Simulation summary

r²SCAN gives BiSn<sub>2</sub>Y<sub>3</sub>Zr<sub>2</sub> in Cmcm, #63 a crystal density of 7.12 g cm⁻³, an energy above the convex hull of competing phases of 44 meV per atom, a cohesive energy (E<sub>coh</sub>) of 4.84 eV/atom and a DOS(E<sub>F</sub>) of 0.74 per eV per atom. r²SCAN+U gives CrMo<sub>2</sub>O<sub>10</sub>Ta in P2<sub>1</sub>/m, #11 a V/N of 12.5 Å³/atom. r²SCAN+rVV10 predicts that AsO<sub>10</sub>V<sub>3</sub> in P-4m2, #115 has a calculated band gap of 1.85 eV. r²SCAN predicts that Cs2Sc6S9 in P-31m has a total magnetic moment per atom of 0.00 μB per atom. r²SCAN0 gives Ac<sub>3</sub>LiMnO<sub>6</sub> in R-3c, #167 a total magnetic moment per atom of 0.00 μB per atom. r²SCAN gives B<sub>4</sub>CaRe in Pbam, #55 a bulk modulus of 210 GPa. r²SCAN predicts that the (111) surface of NaCu6O8 in Fm-3m (slab: large) has a DFT-r2SCAN adsorption energy of atomic fluorine of 0.27 eV. r²SCAN predicts that Al<sub>2</sub>Ga<sub>2</sub>Ti in Cmcm, #63 has a crystal density of 5.08 g cm⁻³, an energy above the convex hull of competing phases of 99 meV per atom, a cohesive energy (E<sub>coh</sub>) of 3.76 eV/atom and a DOS(E<sub>F</sub>) of 0.38 per eV per atom. r²SCAN predicts that the (0001) surface of InSn4Te2 in R-3m has a γ<sub>surf</sub> of 0.05 J/m². r²SCAN predicts that TaGa2Al in I4/mmm has a calculated band gap of 0.00 eV. r²SCAN predicts that B<sub>6</sub>Co<sub>20</sub>Ti<sub>3</sub> in Fm-3m, #225 has a V/N of 9.9 Å³/atom. PBEsol gives BaNi2Pt6HgSi8 in P1 a formation enthalpy of -0.66 eV/atom. r²SCAN gives Ag<sub>2</sub>CrFeSe<sub>4</sub> in R3m, #160 a bulk modulus of 66 GPa. r²SCAN+U gives RbFeAs2O7 in P21/c a total magnetic moment per atom of 0.00 μB per atom. an optimally tuned hybrid (PBE-based, with a spin-orbit correction) predicts that 15R-ZnS in R3m has an excess of the minimum direct energy gap over E<sub>g</sub> as predicted by the optimally tuned hybrid of 0.00 eV. r²SCAN+U predicts that Co<sub>4</sub>CsCu<sub>3</sub>Mn<sub>2</sub>O<sub>12</sub> in C2/m, #12 has a formation enthalpy of -1.39 eV/atom.